* intermetallic Ca8Pd5AuZn2 [Fmm2, #42]: r2SCAN average distance from Pd to its 2 nearest neighbors 2.686 Å